First-principles data

Formula & Space group & Case & Method & Remark & Result \\
\hline
a-GaZnO (Ga:Zn = 1:5) & - & O atom (bonded to 1 Ga and 2 Zn; 2.86 Å from the defect) at interstitial H (charge -1; as H on metal; nearest metals Zn at 1.7 Å, Zn at 1.7 Å, Ga at 2.9 Å, Zn at 3.2 Å and Zn at 3.2 Å) & HSE06 on r²SCAN geometries & such values missed their lab check; a learned potential made the glass; usually not the lowest form at this charge & nuclear quadrupole coupling constant C_Q of ¹⁷O 4.80 MHz \\
zinc-blende gallium arsenide & F-43m & vacancy–B defect pair (V_Ga–B_Ga), charge -1, spin 1, about Cs symmetry, nucleus: As with 3 Ga at 2.44 to 2.46 Å, 3.78 Å from the atom with the most spin, mean of 2 alike & HSE06 & rough, as it's sensitive to the k-mesh & CQ(⁷⁵As) 58.8 MHz; asymmetry parameter η 0.09 \\
lanthanum-doped HfO2 in the polar Pca2_1 phase, La on 6.25% of cation sites with compensating V_O on 1.56% of O sites & - & (001) film at 0% biaxial strain, one quasi-random Hf30La2O63 cell, uniform polarization reversal with oxygen crossing the cation planes, through Pbcm & r²SCAN+rVV10 & this method missed its lab check; real films switch at far lower fields & Ec,int from the path's maximum slope, forward direction 17.9 MV/cm; intrinsic Ec from the steepest slope of the path (backward) 17.5 MV/cm \\
atomic Ti on a single ZrS2 sheet (1T polytype, isolated adatom) & - & - & r²SCAN+rVV10 & this method missed its lab check on metal adatoms; may depend on the cell and k-mesh & adatom adsorption energy E_ads (gas-phase atom as zero, negative if bound) -4.648 eV \\
diamond (carbon) & - & Sn–O defect pair (Sn_C–O_C), charge -2, C1 but nearly Cs symmetry & RPBE at r²SCAN's lattice & - & length of the defect's O-C bond 1.273 angstrom \\
hydroxylated (0001) surface of α-Al2O3 at a bridging OH coverage of 15.3 nm⁻² & - & band of the symmetric Al-O stretch of O bonded to three Al (mixed with the rock of CH3 bonded to Al; one mode per cell) at the reacting site after the step O-SiMe3* + AlMe3 → O-AlMe2* + SiMe4 (earlier: SiMe3(NMe2) binds at O-H and loses NMe2 as HNMe2), 1.4 nm² cell & PBEsol & the product may have lower forms & average bond length for the stretching mode 1.812 angstrom \\
gaseous Fe(CO)3(py) & - & name: tricarbonyl(pyridine)iron & r²SCAN-D4//ωB97X-D3(BJ) & not checked against measurements & IE_v 7.18 eV; E(neutral) − E(anion) with both at the neutral equilibrium geometry 1.13 eV; adiabatic electron affinity 1.51 eV; first VDE of the corresponding monoanion 1.52 eV \\
Al(dmap)(CH3)2 adsorbed on Al-terminated NiAl(100) & - & dmap: 1-dimethylamino-2-propoxide & detailed balance with unit sticking on optB88-vdW//rev-vdW-DF2 & the same calculation in rev-vdW-DF2 missed its lab check on binding energies; some starts fell apart, so it may be short-lived & common logarithm of the desorption rate coefficient k_des in s⁻¹ at 200 °C -4.6; common logarithm of the desorption rate coefficient k_des in s⁻¹ at 300 °C -0.4; common logarithm of the desorption rate coefficient k_des in s⁻¹ at 400 °C 2.5 \\
fluorinated (-111) facet of m-HfO2 (θ_F = 18.3 nm⁻²) & - & C atom (bonded to 3 H and C; one of 2 alike) of intact adsorbed acetone, coverage 0.76 per nm² & HSE06 ΔSCF on r²SCAN+rVV10 geometries & its lab check passed, but had no case like this; the surface is metastable, as it has a lower form; a bond of the surface opens & C 1s binding energy (referenced to the vacuum level of the adsorbate-free surface, calibrated to one measured line) 291.70 eV \\
zinc-blende ZnS & F-43m & N on S's site, net spin 0 μB at charge +1 and 1 μB at charge 0 & HISS & it has rearranged away from the named sites; a lower electronic state was found; one vibration describes it poorly; such values missed their lab check & S (q = +1, from the q = 0 geometry) 27; ħω_eff, charge state q = +1, along the +1/0 configuration coordinate 48 meV; S (q = 0, from the q = +1 geometry) 120; ħω_eff, charge state q = 0, along the +1/0 configuration coordinate 31 meV \\
dissociation of adsorbed CH3CH2OH into adsorbed CH3CH2O and H on PF3-precovered Ir(111) (2.9 PF3 per nm²) & - & 1.03 nm² cell & optB88-vdW//rev-vdW-DF2 & not checked against measurements & reaction energy at infinite separation of the adsorbed species 0.18 eV \\
Si(110), with one H on each top Si atom & - & etch step (*Si)(*SiH)2SiF + H2O2(g) → (*Si)(*SiH)SiF(OH) + *SiH(OH) (H2O2 breaking the Si-Si chain bond), 1.25 nm² cell & r²SCAN+rVV10 & not checked against measurements & adsorption energy E_ads before reaction (negative = exothermic) -0.31 eV; product energy relative to the separated reactants -4.27 eV \\
tungsten (W) & Im-3m & randomly placed Ru atoms on W sites, 12.0 per 100 lattice sites & PBEsol & - & mass density 18.9 g/cm^3; (V − V_perfect)/V_perfect at equal number of lattice sites (uncertainty ≥ 0.5 pp) -1.4 % \\
amorphous In-Ga-Zn-O (In:Ga:Zn = 1:3:6) & - & Zn atom (bonded to 4 O; 2.72 Å from the defect) at an O vacancy (charge 0; the missing O was bonded to 1 Ga and 3 Zn; nearest metals Ga at 1.6 Å, Zn at 1.7 Å, Zn at 1.8 Å, Zn at 2.7 Å and Zn at 3.0 Å) & r2SCAN & not checked against measurements; a learned potential made the glass; with the core hole its sign may differ & initial-state contribution to the Zn 1s binding energy shift from the average over Zn atoms in the defect-free film 0.67 eV; initial-state Zn 1s core-level binding energy shift relative to the same atom in the defect-free structure 0.29 eV \\
zincite (zinc oxide) & - & vacancy–S defect pair (V_O–S_O), charge 0, Cs symmetry, local vibrational mode: the highest of 3, in a phonon gap & HSE06 at r²SCAN's lattice & its lab check passed, but had no case like this & harmonic vibrational wavenumber 361 cm⁻¹ \\
short-circuited capacitor of monoclinic P21/c Hf0.5Zr0.5O2 (001) between O-terminated IrO2(100) electrodes & - & 8 cation planes thick, ordered alloy, clamped to the polar phase's lattice, twofold axis a along the polar phase's long axis, rutile IrO2 strained to fit the film, abrupt single-domain model & RPBE on r²SCAN+rVV10 geometries & the same calculation in HSE06 missed its lab check & electron barrier height averaged over both interfaces 2.16 eV; hole Schottky barrier φp (top and bottom interface average) 1.76 eV \\
Si4O5N2-covered Si(001) & - & N dangling bond (backed by two Si) with S in place of the N (charge 0; 4.0 Å into the amorphous Si4O5N2 from the interface; nearest its centre are S at 0.0 Å, Si at 2.1 Å and Si at 2.1 Å) in a stack & PBEsol on HSE06 geometries & atoms' shifts narrowly missed their lab check; one small model of the interface & average initial-state Si 2p BE shift due to the defect for the 2 atoms in the higher-valued of 2 groups 3.8 Å from its center -0.01 eV; initial-state O 1s XPS shift produced by the defect at a single atomic site 3.8 Å from its center -0.09 eV \\
a-InZnO (In:Zn = 1:1) & - & Zn atom (bonded to 5 O; to 4 O without the defect; 3.45 Å from the defect) at an O vacancy with one H 4.6 Å away (charge -1; as H on metal; the missing O was bonded to 3 In and 1 Zn; the metals nearest to the vacant site are In at 1.7 Å, In at 2.3 Å, In at 2.5 Å, In at 2.5 Å and Zn at 3.5 Å) & r2SCAN & not checked against measurements; a learned potential made the glass; it may ionize in a larger cell; metals trap two of the electrons, and in HSE06 such forms are almost never as stable as charge +1; without the cell's charged background, about 0.2 eV higher per unit of positive charge; with the core hole its sign may differ & initial-state contribution to the Zn 1s binding energy shift from the average over Zn atoms in the defect-free film -0.81 eV; initial-state Zn 1s core-level binding energy shift relative to the same atom in the defect-free structure -0.55 eV \\
rearranged form of amorphous Si3N4 with F and NH & - & one impact of a neutral 50 eV Ar atom, incident at 55° from the normal, on a line that passes 0.90 Å from H 0.7 Å above the top and 0.89 Å from N at the top, slab at 0 K, depths below the host's highest atom, negative above it & r²SCAN molecular dynamics & one trajectory, not a mean; a learned potential made the glass & instantaneous penetration depth of the projectile at 22.6 fs -0.08 angstrom; instantaneous penetration depth of the projectile at 28.7 fs 0.34 angstrom; instantaneous penetration depth of the projectile at 63.4 fs 0.88 angstrom; instantaneous penetration depth of the projectile at 100.7 fs -0.12 angstrom; instantaneous penetration depth of the projectile at 131.2 fs -1.18 angstrom; instantaneous penetration depth of the projectile at 173.2 fs -2.67 angstrom \\
Mg at the (11-21)[1-100] symmetric tilt grain boundary in hcp Ru & - & substituting for Ru, 4.77 solute atoms per nm² & r2SCAN & the solute changed the boundary's structure & nearest-neighbor Mg-Ru distance (shortest) 2.50 angstrom; Bader partial charge on the Mg solute 1.59 e; grain boundary expansion relative to the clean boundary, measured along the boundary normal 0.01 angstrom \\
clean (111) surface of Pt & - & reaction NH2* → NH* + H* (ligand's decomposition on a metal; following NH3 → NH2* + H), 1.07 nm² cell & r²SCAN+rVV10 & its electronic state is in doubt & zero-point correction to the activation barrier -0.19 eV; ZPE correction to the reaction energy -0.13 eV \\
a-InGaO (In:Ga = 1:2) & - & H atom (neighbours In at 1.80 Å (which has 5 O), In at 2.11 Å (6 O); nearest O at 2.49 and 2.52 Å) at an O vacancy with one H 2.3 Å away (charge -1; as H on metal; the missing O was bonded to 1 In and 3 Ga; the metals nearest to the vacant site are Ga at 1.6 Å, Ga at 1.7 Å, Ga at 2.3 Å, In at 2.7 Å and Ga at 3.3 Å) & r2SCAN & such values missed their lab check, which had only other elements; a learned potential made the glass; metals trap two of the electrons, and in HSE06 such forms are almost never as stable as charge +1 & ²H quadrupolar coupling constant (C_Q) 0.047 MHz; electric field gradient asymmetry parameter 0.42 \\
3C-SiC:Pb (F-43m, [Pb] = 3.0×10²¹ cm⁻³, 6.25% of Si sites) & - & periodic array of neutral dopants, at the undoped r2SCAN lattice, site symmetry -43m & r2SCAN & not checked against measurements & average bond length around Pb 2.143 angstrom; Pb offset from the regular lattice position 0.00 angstrom; average nearest-neighbor distance of the replaced atom in the undoped crystal 1.887 angstrom \\
AuAl2 & Fm-3m & free-standing 3.12 nm thick (111) film, 27 atomic layers, both faces Al-terminated and cut 0.87 Å above the next Au layer & RPBE on rescaled r²SCAN geometries & not checked against measurements & per-atom excess energy E_exc vs. bulk (0 K) 0.071 eV/atom; excess energy normalized by the nominal surface area at 0 K 0.96 J m⁻² \\
a-InZnO (In:Zn = 1:2) & - & O atom (bonded to 2 In and 2 Zn; 2.78 Å from the defect) at an O vacancy with two H 4.3 Å away (charge 0; as two H on metals; the missing O was bonded to 4 In; the metals nearest to the vacant site are In at 2.2 Å, In at 2.7 Å, In at 2.7 Å, In at 2.9 Å and Zn at 3.0 Å) & HSE06 on r²SCAN geometries & such values missed their lab check; a learned potential made the glass; includes a lasting rearrangement of the glass & nuclear quadrupole coupling constant C_Q of ¹⁷O 1.83 MHz \\
bare Cu(111) & - & C atom (in CH3; bonded to 3 H, and to 3 Cu of the surface) of the adsorbed product of the step InMe3 → InMe2* + Me*, coverage 1.14 per nm² & r²SCAN+rVV10 & the product may have lower forms & d(C–H) 1.10 angstrom; shortest C–Cu bond length to the surface 2.19 angstrom; d_max(C–Cu) to the surface 2.22 angstrom; z coordinate relative to the highest non-hydrogen atom of the slab without adsorbate 1.7 angstrom \\
vacuum-separated Hf0.5Zr0.5O2 (001) slab containing 6 cation planes and constructed from the antipolar orthorhombic structure (space group Pbca) & - & indexed on a 10.0 × 5.2 × 5.1 Å cell, Hf and Zr in alternate planes, bare, doped with 1 Si for Hf per 53 Å² cell, dopants in the middle layers & r²SCAN on r²SCAN+rVV10 geometries & not checked against measurements & energy of solution of silicon from α-cristobalite, releasing monoclinic HfO2 2.213 eV per Si; absolute change in vacuum-level offset upon doping 0.03 eV \\
4H-silicon carbide & P63mc & vanadium-on-Si substitution next to a Cl-on-C substitution, 4H polytype, charge +1, spin 3/2, on the quasi-cubic site of C and the quasi-cubic site of Si, about Cs symmetry, nucleus: Si with 4 C at 1.88 to 1.90 Å, 5.62 Å from the atom with the most spin & DD-PBE0 on HSE06 geometries & - & spin-up minus spin-down electron count in the atom's Voronoi cell 0.019 electrons \\
bare NiSi(010), in the setting Pnma, whose b is the shortest axis & - & C atom (bonded to 3 H and C; one of 8 alike) of intact adsorbed Ti(OiPr)4, coverage 0.44 per nm² & r²SCAN+rVV10 & the thin slab distorts; the surface is metastable, as it has a lower form; partly dissociated, with a bond stretched by over 18% & d(C–H) 1.09 angstrom; C–C bond length 1.51 angstrom; z coordinate relative to the highest non-hydrogen atom of the slab without adsorbate 3.4 angstrom \\
2H-aluminum nitride & - & Sn-on-Al substitution (Sn_Al), charge 0, spin 1/2, about Cs symmetry, nucleus: Al with 4 N at 1.88 to 1.91 Å, 3.0 Å from the atom with the most spin, mean of 2 alike & PBEsol on HSE06 geometries & this charge is never the stable one & ²⁷Al nuclear quadrupole coupling constant (NQCC) -2.16 MHz; spin-up minus spin-down electron count in the atom's Voronoi cell 0.021 electrons \\
zircon-type hafnium silicate & - & Ti–P defect pair (Ti_Hf–P_Si), charge -2, spin 1/2, about C1 symmetry, nucleus: O with 1 P at 1.56 Å and 1 Hf at 2.07 Å, 2.75 Å from the atom with the most spin & r²SCAN on HSE06 geometries & - & oxygen-17 quadrupole coupling constant (QCC) -5.55 MHz; spin-up minus spin-down electron count in the atom's Voronoi cell 0.018 electrons \\
amorphous In-Ga-Zn-O (In:Ga:Zn = 1:1:4) & - & Zn atom (bonded to 5 O; 3.87 Å from the defect) at an O vacancy holding two H (charge 0; as two H on metals; the missing O was bonded to 2 In and 2 Zn; nearest metals In at 2.0 Å, Zn at 2.1 Å, Zn at 2.2 Å, In at 2.9 Å and Ga at 3.1 Å) & LAK on r²SCAN geometries & such values missed their lab check; a learned potential made the glass; the sign means little, as η is near 1 & C_Q(⁶⁷Zn) -29.0 MHz \\